Calculations on the reaction HfCp2Me2 → Hf(C5H5)2Me* + Me* (HfCp2Me2 = bis(cyclopentadienyl)dimethylhafnium) at a full inhibitor layer of butanal (bound by butanal → C4H7O* + ½ H2; 4.0 per nm²) on bare W(110) surface (in-plane cell area 1.48 nm²) with r²SCAN+rVV10 (remark: not checked against measurements; other bonds change too; the inhibitors move aside, over an unknown barrier; the top may be a constrained point on the way into the layer) yield an energy of the transition state with respect to the separated reactants of -0.29 eV and an increase in TS energy caused by the inhibitor, relative to the uninhibited surface, each at its best site of 2.11 eV.

Calculations on the reaction [C4H9S]* + MoCl5 → Cl* + [C4H9S]MoCl4 at a full inhibitor layer of butanethiol (bound by BuSH → C4H9S* + H*; 5.1 per nm²) on bare C54 TiSi$_{2}$(001) surface (in-plane cell area 1.57 nm²) with r²SCAN+rVV10 (remark: not checked against measurements; from a constrained structure, not a true saddle; other bonds change too; the slab has a lower form) yield an energy of the transition state with respect to the separated reactants of -0.43 eV.